DFT results

Crystal  Space group  System  Method  Result  experimental value
PbSrTi2O6  P4/mmm  at 6 GPa  optB88-vdW  calculated bandgap 1.94 eV  Pb0.5Sr0.5TiO3 (alloy): optical gap = 3.55 eV (film)
Mn5B2  C2/c  +2% uniaxial strain along [010]  HSE12s  calculated bandgap 0.00 eV  -
In7PBi4Sb2  R3m  -  HSE12s  calculated bandgap 0.00 eV  -
Ti4RuPt  P4/mmm  -  MACE-MPA-0 (machine-learned potential)  average volume per atom 15.6 Å³/atom  -
CoPtSi  P4/nmm  -  PET-OMat-S (machine-learned potential)  elastic tensor component C44 40.24 GPa; isotropic Poisson ratio (VRH) 0.363; speed of sound (longitudinal, polycrystalline) 4.927 km/s; transverse acoustic velocity vT in polycrystalline form 2.284 km/s; elastic-constant Debye temperature TD 326.6 K  -
C2MgN2Se2  P2_1/c  at 1.5 GPa  HSE06+D3  calculated bandgap 3.92 eV  -
KAgO2  Pmmm  -  PBEsol+D3(BJ)  electron band mass 0.73 m_0  -
PbAg2GeO4  I222  at 8 GPa  SevenNet-0 (machine-learned potential)  average volume per atom 14.1 Å³/atom  -